Within HSE06 + SOC, valence-band holes in Al4 Cd1 P4 Se1 (R3m, No. 160) is found to have a Seebeck coefficient S at T = 900 K and doping concentration 1e+18 cm⁻³ of 635 μV/K, a Seebeck coefficient S at T = 900 K and doping concentration 1e+19 cm⁻³ of 438 μV/K, a Seebeck coefficient S at T = 900 K and doping concentration 1e+20 cm⁻³ of 254 μV/K and a Seebeck coefficient S at T = 900 K and doping concentration 1e+21 cm⁻³ of 132 μV/K.

Valence-band holes in Sr-hardystonite (Sr2ZnSi2O7) was studied in HSE06 + SOC, where its Seebeck coefficient S at T = 900 K and doping concentration 1e+18 cm⁻³ equals 747 μV/K, its Seebeck coefficient S at T = 900 K and doping concentration 1e+19 cm⁻³ equals 549 μV/K, its Seebeck coefficient S at T = 900 K and doping concentration 1e+20 cm⁻³ equals 352 μV/K and its Seebeck coefficient S at T = 900 K and doping concentration 1e+21 cm⁻³ equals 163 μV/K.

Valence-band holes in C3 N6 Y2 (C2/m, No. 12) was studied in r²SCAN + SOC, where its Seebeck coefficient S at T = 900 K and doping concentration 1e+18 cm⁻³ equals 762 μV/K, its Seebeck coefficient S at T = 900 K and doping concentration 1e+19 cm⁻³ equals 564 μV/K, its Seebeck coefficient S at T = 900 K and doping concentration 1e+20 cm⁻³ equals 366 μV/K and its Seebeck coefficient S at T = 900 K and doping concentration 1e+21 cm⁻³ equals 177 μV/K.

Within r²SCAN + SOC, electron transport in Cu1 Li3 O3 (P42/mnm, No. 136) is found to have a Seebeck coefficient S at T = 900 K and doping concentration 1e+18 cm⁻³ of -765 μV/K, a Seebeck coefficient S at T = 900 K and doping concentration 1e+19 cm⁻³ of -573 μV/K, a Seebeck coefficient S at T = 900 K and doping concentration 1e+20 cm⁻³ of -375 μV/K and a Seebeck coefficient S at T = 900 K and doping concentration 1e+21 cm⁻³ of -181 μV/K.

Electron transport in sphalerite ZnTe was studied in HSE06 + SOC, where its Seebeck coefficient S at T = 900 K and doping concentration 1e+18 cm⁻³ equals -418 μV/K, its Seebeck coefficient S at T = 900 K and doping concentration 1e+19 cm⁻³ equals -246 μV/K and its Seebeck coefficient S at T = 900 K and doping concentration 1e+20 cm⁻³ equals -178 μV/K.

Within r²SCAN + SOC, electron transport in P2 Ti1 (Pnma, No. 62) (remark: The undoped crystal's own electrons and holes change the coefficient by 10 μV/K or more up to 10²¹ per cm³ at 300 K, up to 10²¹ at 600 K and up to 10²¹ at 900 K, and the second set's often at heavier doping and lower temperature too. Those values hang on the overlap, and on giving electrons and holes the same relaxation time. r2SCAN can close a real gap. HSE06 gives these bands no gap) is found to have a Seebeck coefficient S at T = 900 K and doping concentration 1e+18 cm⁻³ of -26 μV/K, a Seebeck coefficient S at T = 900 K and doping concentration 1e+19 cm⁻³ of -26 μV/K, a Seebeck coefficient S at T = 900 K and doping concentration 1e+20 cm⁻³ of -28 μV/K and a Seebeck coefficient S at T = 900 K and doping concentration 1e+21 cm⁻³ of -38 μV/K.

Valence-band holes in F12 Mg1 Sb2 (P-1, No. 2) was studied in HSE06 + SOC (remark: The holes are so heavy that they may hop rather than move in bands, which the calculation assumes), where its Seebeck coefficient S at T = 900 K and doping concentration 1e+18 cm⁻³ equals 909 μV/K, its Seebeck coefficient S at T = 900 K and doping concentration 1e+19 cm⁻³ equals 711 μV/K, its Seebeck coefficient S at T = 900 K and doping concentration 1e+20 cm⁻³ equals 512 μV/K and its Seebeck coefficient S at T = 900 K and doping concentration 1e+21 cm⁻³ equals 315 μV/K.

Electrons in Ba5SrTe6 (C2/m) was studied in HSE06 + SOC, where its Seebeck coefficient S at T = 900 K and doping concentration 1e+18 cm⁻³ equals -624 μV/K, its Seebeck coefficient S at T = 900 K and doping concentration 1e+19 cm⁻³ equals -426 μV/K, its Seebeck coefficient S at T = 900 K and doping concentration 1e+20 cm⁻³ equals -233 μV/K and its Seebeck coefficient S at T = 900 K and doping concentration 1e+21 cm⁻³ equals -79 μV/K.

Valence-band holes in Ni1 Si1 Te1 (Pca21, No. 29) was studied in HSE06 + SOC, where its Seebeck coefficient S at T = 900 K and doping concentration 1e+18 cm⁻³ equals 70 μV/K, its Seebeck coefficient S at T = 900 K and doping concentration 1e+19 cm⁻³ equals 71 μV/K, its Seebeck coefficient S at T = 900 K and doping concentration 1e+20 cm⁻³ equals 77 μV/K and its Seebeck coefficient S at T = 900 K and doping concentration 1e+21 cm⁻³ equals 86 μV/K.

Valence-band holes in Mg2 S2 Se1 Zn1 (Cmc21, No. 36) was studied in r²SCAN + SOC, where its Seebeck coefficient S at T = 900 K and doping concentration 1e+18 cm⁻³ equals 768 μV/K, its Seebeck coefficient S at T = 900 K and doping concentration 1e+19 cm⁻³ equals 569 μV/K, its Seebeck coefficient S at T = 900 K and doping concentration 1e+20 cm⁻³ equals 373 μV/K and its Seebeck coefficient S at T = 900 K and doping concentration 1e+21 cm⁻³ equals 190 μV/K.

Electron transport in Lu4 O9 Sr3 (R32, No. 155) was studied in r²SCAN + SOC, where its Seebeck coefficient S at T = 900 K and doping concentration 1e+18 cm⁻³ equals -544 μV/K, its Seebeck coefficient S at T = 900 K and doping concentration 1e+19 cm⁻³ equals -347 μV/K, its Seebeck coefficient S at T = 900 K and doping concentration 1e+20 cm⁻³ equals -163 μV/K and its Seebeck coefficient S at T = 900 K and doping concentration 1e+21 cm⁻³ equals -23 μV/K.

Valence-band holes in alpha-(UO2)2(C2O4)(OH)2·2H2O was studied in r²SCAN + SOC, where its Seebeck coefficient S at T = 900 K and doping concentration 1e+18 cm⁻³ equals 770 μV/K, its Seebeck coefficient S at T = 900 K and doping concentration 1e+19 cm⁻³ equals 572 μV/K, its Seebeck coefficient S at T = 900 K and doping concentration 1e+20 cm⁻³ equals 373 μV/K and its Seebeck coefficient S at T = 900 K and doping concentration 1e+21 cm⁻³ equals 170 μV/K.

Within r²SCAN + SOC, valence-band holes in Ca1 Mg3 O12 Si4 (C2, No. 5) is found to have a Seebeck coefficient S at T = 900 K and doping concentration 1e+18 cm⁻³ of 844 μV/K, a Seebeck coefficient S at T = 900 K and doping concentration 1e+19 cm⁻³ of 646 μV/K, a Seebeck coefficient S at T = 900 K and doping concentration 1e+20 cm⁻³ of 447 μV/K and a Seebeck coefficient S at T = 900 K and doping concentration 1e+21 cm⁻³ of 249 μV/K.

Holes in AuGaO2 (R-3m) was studied in r²SCAN + SOC (remark: The undoped crystal's own electrons and holes change the coefficient by 10 μV/K or more up to 10¹⁸ per cm³ at 300 K, up to 10²⁰ at 600 K and up to 10²⁰ at 900 K, and the second set's often at heavier doping and lower temperature too. Those values hang on the gap, and on giving electrons and holes the same relaxation time. r2SCAN usually makes a gap too narrow. HSE06 gives these bands a gap of 0.94 eV), where its Seebeck coefficient S at T = 900 K and doping concentration 1e+18 cm⁻³ equals 49 μV/K, its Seebeck coefficient S at T = 900 K and doping concentration 1e+19 cm⁻³ equals 78 μV/K, its Seebeck coefficient S at T = 900 K and doping concentration 1e+20 cm⁻³ equals 247 μV/K and its Seebeck coefficient S at T = 900 K and doping concentration 1e+21 cm⁻³ equals 181 μV/K.

Holes in La2SiO5 (P21/c) was studied in HSE06 + SOC (remark: The holes are so heavy that they may hop rather than move in bands, which the calculation assumes), where its Seebeck coefficient S at T = 900 K and doping concentration 1e+18 cm⁻³ equals 863 μV/K, its Seebeck coefficient S at T = 900 K and doping concentration 1e+19 cm⁻³ equals 664 μV/K, its Seebeck coefficient S at T = 900 K and doping concentration 1e+20 cm⁻³ equals 466 μV/K and its Seebeck coefficient S at T = 900 K and doping concentration 1e+21 cm⁻³ equals 266 μV/K.

Within r²SCAN + SOC, holes in NaNdSe2 (R-3m) is found to have a Seebeck coefficient S at T = 900 K and doping concentration 1e+18 cm⁻³ of 711 μV/K, a Seebeck coefficient S at T = 900 K and doping concentration 1e+19 cm⁻³ of 513 μV/K, a Seebeck coefficient S at T = 900 K and doping concentration 1e+20 cm⁻³ of 317 μV/K and a Seebeck coefficient S at T = 900 K and doping concentration 1e+21 cm⁻³ of 138 μV/K.

Within HSE06 + SOC, holes in MgIn2SnAs4 (I-42m) is found to have a Seebeck coefficient S at T = 900 K and doping concentration 1e+18 cm⁻³ of 600 μV/K, a Seebeck coefficient S at T = 900 K and doping concentration 1e+19 cm⁻³ of 444 μV/K, a Seebeck coefficient S at T = 900 K and doping concentration 1e+20 cm⁻³ of 256 μV/K and a Seebeck coefficient S at T = 900 K and doping concentration 1e+21 cm⁻³ of 112 μV/K.

Valence-band holes in Ca4 Sb2 Te1 (I-42d, No. 122) was studied in HSE06 + SOC, where its Seebeck coefficient S at T = 900 K and doping concentration 1e+18 cm⁻³ equals 559 μV/K, its Seebeck coefficient S at T = 900 K and doping concentration 1e+19 cm⁻³ equals 363 μV/K, its Seebeck coefficient S at T = 900 K and doping concentration 1e+20 cm⁻³ equals 187 μV/K and its Seebeck coefficient S at T = 900 K and doping concentration 1e+21 cm⁻³ equals 57 μV/K.

Valence-band holes in B3 Cd5 F1 O9 (Cm, No. 8) was studied in HSE06 + SOC (remark: The holes are so heavy that they may hop rather than move in bands, which the calculation assumes), where its Seebeck coefficient S at T = 900 K and doping concentration 1e+18 cm⁻³ equals 852 μV/K, its Seebeck coefficient S at T = 900 K and doping concentration 1e+19 cm⁻³ equals 654 μV/K, its Seebeck coefficient S at T = 900 K and doping concentration 1e+20 cm⁻³ equals 455 μV/K and its Seebeck coefficient S at T = 900 K and doping concentration 1e+21 cm⁻³ equals 257 μV/K.

Electrons in Y2ZnTiO6 (P21/c) was studied in HSE06 + SOC, where its Seebeck coefficient S at T = 900 K and doping concentration 1e+18 cm⁻³ equals -765 μV/K, its Seebeck coefficient S at T = 900 K and doping concentration 1e+19 cm⁻³ equals -566 μV/K, its Seebeck coefficient S at T = 900 K and doping concentration 1e+20 cm⁻³ equals -370 μV/K and its Seebeck coefficient S at T = 900 K and doping concentration 1e+21 cm⁻³ equals -188 μV/K.

Within r²SCAN + SOC, holes in Cu2BeSnS4 (I-42m) (remark: The undoped crystal's own electrons and holes change the coefficient by 10 μV/K or more up to 10¹⁹ per cm³ at 600 K and up to 10²⁰ at 900 K, and the second set's often at heavier doping and lower temperature too. Those values, of which some even have their sign reversed, hang on the gap, and on giving electrons and holes the same relaxation time. r2SCAN usually makes a gap too narrow. HSE06 gives these bands a gap of 1.16 eV) is found to have a Seebeck coefficient S at T = 900 K and doping concentration 1e+18 cm⁻³ of -118 μV/K, a Seebeck coefficient S at T = 900 K and doping concentration 1e+19 cm⁻³ of -2 μV/K, a Seebeck coefficient S at T = 900 K and doping concentration 1e+20 cm⁻³ of 302 μV/K and a Seebeck coefficient S at T = 900 K and doping concentration 1e+21 cm⁻³ of 169 μV/K.

Electrons in Ga7Se10 (R32) was studied in r²SCAN + SOC, where its Seebeck coefficient S at T = 900 K and doping concentration 1e+18 cm⁻³ equals -727 μV/K, its Seebeck coefficient S at T = 900 K and doping concentration 1e+19 cm⁻³ equals -529 μV/K, its Seebeck coefficient S at T = 900 K and doping concentration 1e+20 cm⁻³ equals -331 μV/K and its Seebeck coefficient S at T = 900 K and doping concentration 1e+21 cm⁻³ equals -139 μV/K.

Within HSE06 + SOC, electron transport in Ag2 Ge1 S1 Se2 (Cmc21, No. 36) is found to have a Seebeck coefficient S at T = 900 K and doping concentration 1e+18 cm⁻³ of -407 μV/K, a Seebeck coefficient S at T = 900 K and doping concentration 1e+19 cm⁻³ of -220 μV/K and a Seebeck coefficient S at T = 900 K and doping concentration 1e+20 cm⁻³ of -85 μV/K.

Within r²SCAN + SOC, valence-band holes in E-phase TiNiSi (remark: The undoped crystal's own electrons and holes change the coefficient by 10 μV/K or more up to 10²¹ per cm³ at 300 K, up to 10²¹ at 600 K and up to 10²¹ at 900 K, and the second set's often at heavier doping and lower temperature too. Those values, of which some even have their sign reversed, hang on the overlap, and on giving electrons and holes the same relaxation time. HSE06 gives these bands no gap) is found to have a Seebeck coefficient S at T = 900 K and doping concentration 1e+18 cm⁻³ of -32 μV/K, a Seebeck coefficient S at T = 900 K and doping concentration 1e+19 cm⁻³ of -32 μV/K, a Seebeck coefficient S at T = 900 K and doping concentration 1e+20 cm⁻³ of -28 μV/K and a Seebeck coefficient S at T = 900 K and doping concentration 1e+21 cm⁻³ of 8 μV/K.